Computed values

| Crystal | Case | Method | Remark | Energy with respect to the bulk monoclinic (P21/c) phase and isolated H$_2$O at 0 K [meV per cation] | Relative energy of the parent bulk polymorph, referenced to bulk monoclinic P21/c [meV per cation] |
|---|---|---|---|---|---|
| free-standing (101) slab of tetragonal (P42/nmc) HfO$_2$ with 5 cation layers | 1 adsorbed H$_2$O per face per 45 Å² surface unit cell, indices based on a 3.6 × 3.6 × 5.2 Å unit cell | one-shot HSE06 on r²SCAN+rVV10 orbitals and geometries | not checked against measurements | 324.7 | 155.5 |